{"compound": "SrMn2AsN2", "space_group": "P-1", "method": "DFT (r2SCAN)", "number of electrons in occupied 3d states per Mn atom": 5.4, "occupied Mn 3d band centre relative to the VBM [eV]": -3.66, "number of electrons in occupied 4s states per As atom": 1.8, "occupied As 4s band centre relative to the VBM [eV]": -11.39, "number of electrons in occupied 4p states per As atom": 4.1, "occupied As 4p band centre relative to the VBM [eV]": -3.17}
{"compound": "yttrium scandium gallium garnet (YSGG)", "system": "temperature: 300 K", "method": "DFT (r2SCAN)", "lattice thermal conductivity [W/m·K]": 5.7, "lattice contribution to thermal conductivity in the isotopically pure limit [W/m·K]": 5.7, "phonon thermal conductivity κph in grains of size 100 nm [W/m·K]": 3.5, "lattice thermal diffusivity αL [mm²/s]": 2.2, "volumetric specific heat at constant volume [MJ/(m³ K)]": 2.61, "mode-heat-capacity-weighted average anharmonic linewidth as a percentage of frequency": 1.9, "expt.": "thermal conductivity 8.3 W/(m K) (garnet, single crystal, 300 K, undoped)"}
{"compound": "Pd3Au2Ga8", "space_group": "Cmmm", "method": "DFT (r2SCAN)", "Vzz(Au) [×10²¹ V/m²]": 6.05, "asymmetry parameter η of the Au EFG tensor": 0.08, "absolute value of eQV_zz/h at the gold nucleus [MHz]": 80.0, "maximum gold nuclear quadrupole resonance (NQR) frequency [MHz]": 40.0}
{"compound": "Sc4RuAg", "space_group": "P4/mmm", "method": "DFT (r2SCAN)", "ruthenium site moment [Bohr magnetons]": 0.09}
{"compound": "Bi3InO6", "space_group": "R-3", "system": "Bi-site Sn (SnBi), in the growth environment that most promotes this defect", "method": "r2SCAN with HSE06 band edges", "formation energy at the VBM for charge state +1 [eV]": -0.86}
{"compound": "bcc rubidium", "method": "rVV10", "remark": "from a calculation that gave no moduli", "elastic stiffness c11 [GPa]": 3.7, "elastic stiffness c12 [GPa]": 3.2, "elastic stiffness c13 [GPa]": 3.2, "elastic stiffness c33 [GPa]": 3.7, "elastic stiffness c44 [GPa]": 2.3, "elastic stiffness c66 [GPa]": 2.3, "expt.": "C11 2.96 GPa (cubic, single crystal, 170 K), C12 2.5 GPa (bcc, 298 K), C44 1.64 GPa (single crystal, 298 K)"}
{"compound": "alpha-V2O5", "space_group": "Pmmn", "system": "Cl on O's site, site 4e at 0.25 0.1 0.49, in the growth that favours it most", "method": "r2SCAN+rVV10 with HSE06 band edges", "remark": "further charges may be stable", "formation energy ΔEf with the Fermi level at the center of the bandgap [eV]": 0.60}
{"compound": "AlSb0.6875As0.3125/AlSb0.5P0.5 heterostructure, strained to AlSb0.5P0.5 (001)", "method": "HSE06 + SOC", "remark": "the electron barrier from the first layer into the second and hole barrier from the first layer into the second missed their lab checks", "conduction band discontinuity ΔEc (positive if higher in the second layer) [eV]": -0.093}